Calculated properties

When the reaction SiH2Cl2(g) → SiH2Cl* + Cl* (dissociative adsorption) at two neighbouring atoms of a step's edge (bare Si and bare Si) on H-covered Si(001)-(2×1) with unrebonded SB step edges, apart from the reacting sites (4.73 nm² cell) is calculated with rev-vdW-DF2//r²SCAN+rVV10 (remark: r2SCAN+rVV10 missed its lab check on barriers; a spin crossing wasn't calculated), the activation barrier from the adsorbed state is 0.08 eV, the transition state energy with respect to the isolated reactants is -0.27 eV, the reverse activation energy is 2.05 eV and the overall activation energy, largest rise from any state to a later one is 0.08 eV.
We ran HSE06-D3(BJ)//r²SCAN+rVV10 with a CCSD(T) cluster correction on the etch step (*N)2(*NH)SnF + HF(g) + H2O(g) → (*N)2SnF2···*NH2 + H2O(g) (HF adding across the Sn-N back bond (to *NH), with H2O as the proton's relay; Sn in place of the reacting Si atom) on (0001) face of beta-Si$_3$N$_4$ carrying 6.0 NH$_2$ and 6.0 NH groups per square nanometer (1.50 nm² cell) (remark: r2SCAN+rVV10 missed its lab check on barriers; a lower path may exist) and found that its energy barrier from the adsorbed reactants to the transition state is 1.27 eV, its barrier height relative to the separated reactants is 0.08 eV and its E(TS) − E(adsorbed products) is 1.55 eV.
We ran rev-vdW-DF2 on r²SCAN+rVV10 geometries on the reaction Sc-O + H2O → Sc-OH + H-O of one molecule with one Sc-O bond in Sc$_2$O$_3$ glass (at the bond with the lowest transition state found) (remark: barely checked against measurements; a learned potential made the glass; probably about 0.2 eV too low, to judge by coupled cluster on molecules; the search is unsure in glasses with a metal; the molecule may have easier ways to react; the attacked bond doesn't fully break) and found that its activation energy E$_a$ from the lowest-energy pre-reaction state at the bond is 0.58 eV.
We ran rev-vdW-DF2//r²SCAN+rVV10 on the reaction benzaldehyde → C7H5O* + H* (by C-H scission, with the H going to the surface's N) on clean TiN(100) (1.16 nm² cell) (remark: r2SCAN+rVV10 missed its lab check on barriers) and found that its E$_a$ from the adsorbed state is 1.93 eV and its TS energy relative to separated reactants is 0.06 eV.
When the etch step (*O)3Si(CH3) + HF(g) → (*O)2SiF(CH3) + *OH (HF breaking the Si-O back bond) on amorphous SiO2 with 4.1 Si-CH3 per nm² (at the Si that starts bonded to O at 1.61, O at 1.64, O at 1.66 and C at 1.84 Å, whose 1.66 Å bond breaks, 1.45 nm² cell) is calculated with rev-vdW-DF2//r²SCAN+rVV10 (remark: r2SCAN+rVV10 missed its lab check on barriers; may include the release of crowding strain; one patch of a glass that a learned potential made; one site of one small amorphous model), the energy barrier from the adsorbed reactants to the transition state is 1.16 eV, the barrier height relative to the separated reactants is 0.75 eV and the reverse activation energy is 2.36 eV.
We ran ωB97M-V//r²SCAN+rVV10 on the reaction C2H5O* + H2O → EtOH + OH* at a full inhibitor layer of ethanol (bound by EtOH + OH* → C2H5O* + H2O; 4.1 per nm²) on a-TiO$_2$ with a surface OH coverage of 4.1 per nm² (1.46 nm² cell) (remark: r2SCAN+rVV10 missed its lab check on layers' densities and losses; one patch of a glass that a learned potential made) and found that its E$_a$ from the adsorbed state is 0.88 eV, its TS energy relative to separated reactants is 0.05 eV, its reaction energy before product desorption, relative to the separated reactants is -0.41 eV, its ΔE$_{rxn}$ (separated reactants → separated products) is 0.36 eV and its product desorption energy is 0.77 eV.
We ran optB88-vdW//r²SCAN+rVV10 on the reaction Hhfac → C5HF6O2* + H* (by C-H scission; Hhfac = hexafluoroacetylacetone (enol)) on clean Mo(110) (1.12 nm² cell) (remark: r2SCAN+rVV10 missed its lab check on barriers) and found that its E$_a$ from the adsorbed state is 0.71 eV and its TS energy relative to separated reactants is -2.49 eV.
When the reaction C2H2(g) → C2H2* (addition to dangling bonds; one C atom bonds to each site) at the two atoms of one dimer (bare Ge and bare Ge) on 2×1-reconstructed Si(001), otherwise Cl-terminated (2.36 nm² cell) is calculated with ωB97M-V//r²SCAN+rVV10 (remark: r2SCAN+rVV10 missed its lab check on barriers), the activation barrier from the adsorbed state is 0.45 eV, the transition state energy with respect to the isolated reactants is -0.36 eV and the reverse activation energy is 1.87 eV.
When the reaction CH3(g) + H* → CH4(g) (abstraction by a radical) at a surface Si atom on H-covered (11-20) surface of 4H-SiC (1.07 nm² cell) is calculated with HSE06-D3(BJ)//r²SCAN+rVV10 (remark: r2SCAN+rVV10 missed its lab check on barriers), the activation barrier from the adsorbed state is 0.18 eV, the transition state energy with respect to the isolated reactants is 0.01 eV, the reverse activation barrier measured from the adsorbed final state is 0.99 eV and the overall kinetic barrier for reaction and desorption (largest cumulative climb between any state and a later one) is 0.18 eV.
When the reaction Ge-H* + SiMe3(NMe2) → Ge-SiMe3* + HNMe2 (ligand exchange on a hydrogen-ended surface) on Ge(100)-2×1 with both atoms of every dimer capped by a single H (1.28 nm² cell) is calculated with rev-vdW-DF2//r²SCAN+rVV10 (remark: not checked against measurements), the activation barrier from the adsorbed state is 0.73 eV, the transition state energy with respect to the isolated reactants is 0.29 eV, the reverse activation barrier measured from the adsorbed final state is 0.71 eV and the overall kinetic barrier for reaction and desorption (largest cumulative climb between any state and a later one) is 0.73 eV.
When the etch step *Hf + *OH + HF(g) + HF(g) → *Hf-F + HF(g) + H2O(g) (HF turning OH into H2O, with a second HF as the proton's relay) on hydroxylated monoclinic HfO2(-111), with 2.3 terminal OH, 2.3 bridging OH and 2.3 H2O per nm² (1.31 nm² cell) is calculated with r²SCAN+rVV10 (remark: not checked against measurements; a barrierless path may exist; a higher saddle may lie on the way; a lower path may exist; the saddle covers only a later part of the step), the E$_{TS}$ − E$_{IS}$ is 0.04 eV and the TS energy relative to separated reactants is -2.41 eV.
We ran r²SCAN+rVV10 on the reaction aniline → C6H6N* + H* (by C-H scission, with the H going to the surface's O) on W(110) + (2×1)-O(3-fold hollow) at θ = 1/2 (1.13 nm² cell) (remark: this method missed its lab check on barriers) and found that its E$_a$ from the adsorbed state is 1.22 eV and its TS energy relative to separated reactants is -0.14 eV.
When the reaction BCl3 → BCl2* + Cl* on a-Al$_2$O$_3$ with a surface OH coverage of 7.2 per nm² (1.11 nm² cell) is calculated with rev-vdW-DF2//r²SCAN+rVV10 (remark: r2SCAN+rVV10 missed its lab check on barriers; includes a surface proton's move; one patch of a glass that a learned potential made; other bonds change too; the slab has a lower form), the E$_a$ from the adsorbed state is 0.40 eV.
When the reaction Si-O + H2O → Si-OH + H-O of one molecule with one Si-O bond in amorphous Si2N2O (at one 1.64 Å bond picked as typical, with the attacked Si bonded to 1 O and 3 N, and the leaving O to 2 Si at an angle of 114° to the bond) is calculated with rev-vdW-DF2 on r²SCAN+rVV10 geometries (remark: barely checked against measurements; a learned potential made the glass; other bonds change too; probably about 0.2 eV too low, to judge by coupled cluster on molecules; includes the molecule's move from another atom, where it may react more easily; the attacked bond doesn't fully break), the activation energy E$_a$ from the lowest-energy pre-reaction state at the bond is 2.07 eV.
We ran r²SCAN+rVV10 on the reaction MoCl5 → MoCl4* + Cl* on wurtzite CoO(0001) with 5.7 bridging OH per nm² (a model of native cobalt oxide) (1.40 nm² cell) (remark: this method missed its lab check on barriers; a higher saddle may lie on the way; a lower path may exist; includes a rearrangement of the surface; other bonds change too) and found that its E$_a$ from the adsorbed state is 0.40 eV.
When the reaction SiH4(g) + H* → SiH3* + H2(g) (exchange with a surface group; the molecule's H atom bonds to the surface group's H atom, and the rest of the molecule stays on the surface) at a surface P atom on H-covered 2×2 GaP(001) surface (one H on each dimer, 1.18 nm² cell) is calculated with RPBE//r²SCAN+rVV10 (remark: not checked against measurements), the activation barrier from the adsorbed state is 1.48 eV, the transition state energy with respect to the isolated reactants is 1.66 eV, the reverse activation barrier measured from the adsorbed final state is 1.10 eV and the overall kinetic barrier for reaction and desorption (largest cumulative climb between any state and a later one) is 1.66 eV.
We ran rev-vdW-DF2//r²SCAN+rVV10 on the reaction SiH3(NiPr2) → C6H16NSi* + H* (by C-H scission; SiH3(NiPr2) = (diisopropylamino)silane) on clean Cu(111) (0.88 nm² cell) (remark: r2SCAN+rVV10 missed its lab check on barriers) and found that its E$_a$ from the adsorbed state is 1.07 eV and its TS energy relative to separated reactants is 0.34 eV.
When the reaction butanal → C4H7O* + H* (by C-H scission) on clean Co(0001) (0.84 nm² cell) is calculated with rev-vdW-DF2//r²SCAN+rVV10 (remark: r2SCAN+rVV10 missed its lab check on barriers), the E$_a$ from the adsorbed state is 0.14 eV and the TS energy relative to separated reactants is -0.89 eV.
When the etch step *NbF2 + *F → NbF3(g) (the Nb is an adatom, and takes F from the terrace) on Nb(110) with 7.3×10¹⁴ F/cm² on its terrace (1.23 nm² cell) is calculated with r²SCAN+rVV10 (remark: not checked against measurements), the activation energy E$_a$ is 0.76 eV and the reverse reaction barrier with the products still adsorbed is 0.04 eV.
When the reaction N-H* + SiH2Cl2 → N-SiH2Cl* + HCl (first ligand exchange) on AlN(10-10) with full NH$_2$ coverage of the surface Al sites and full H coverage of the surface N sites (one per site) (0.93 nm² cell) is calculated with HSE06-D3(BJ)//r²SCAN+rVV10 (remark: r2SCAN+rVV10 missed its lab check on barriers; a barrierless path may exist; a higher saddle may lie on the way; the saddle may be that of another motion), the activation barrier from the adsorbed state is 1.44 eV, the transition state energy with respect to the isolated reactants is 0.15 eV, the ΔE‡_rev (referenced to an intermediate) is 1.62 eV and the overall kinetic barrier for reaction and desorption (largest cumulative climb between any state and a later one) is 1.44 eV.
When the reaction SiMe3(NMe2) → SiMe3* + NMe2* (dissociative adsorption) on clean GaN(10-10) (0.99 nm² cell) is calculated with ωB97M-V//r²SCAN+rVV10 (remark: r2SCAN+rVV10 missed its lab check on barriers), the activation barrier from the adsorbed state is 0.46 eV, the transition state energy with respect to the isolated reactants is -1.38 eV and the reverse activation energy is 1.02 eV.
When the reaction [C2H3O2]* + MoCl5 → Cl* + [C2H3O2]MoCl4* at a full inhibitor layer of acetic acid (bound by AcOH → C2H3O2* + ½ H2; 7.2 per nm²) on bare Pt(111) (1.67 nm² cell) is calculated with rev-vdW-DF2//r²SCAN+rVV10 (remark: not checked against measurements; an unconfirmed saddle; the adsorbed precursor is ionized, so this holds only at about one per cell), the E$_a$ from the adsorbed state is 2.79 eV.
When the reaction MoCl5 → MoCl5* (between the inhibitors) at a full inhibitor layer of acetylacetone (enol) (bound by Hacac → C5H7O2* + ½ H2; 2.5 per nm²) on clean Ru(0001) (1.57 nm² cell) is calculated with rev-vdW-DF2//r²SCAN+rVV10 (remark: not checked against measurements; the adsorbed precursor is ionized, so this holds only at about one per cell; the inhibitors move aside, over an unknown barrier; the top may be a constrained point on the way into the layer), the E$_a$ from the adsorbed state is 0.69 eV.
When the reaction Si-N + H2O → Si-OH + H-N of one molecule with one Si-N bond in Hf$_2$Si$_2$O$_5$N$_2$ glass (at one 1.69 Å bond picked as typical, with the attacked Si bonded to 3 O and 1 N, and the leaving N to 2 Si and 1 Hf at angles of 121° and 139° to the bond) is calculated with r²SCAN on r²SCAN+rVV10 geometries (remark: barely checked against measurements; a learned potential made the glass; other bonds change too; probably about 0.2 eV too low, to judge by coupled cluster on molecules; the search is unsure in glasses with a metal; includes the molecule's move from another atom, where it may react more easily; the attacked bond doesn't fully break), the activation energy E$_a$ from the lowest-energy pre-reaction state at the bond is 2.36 eV.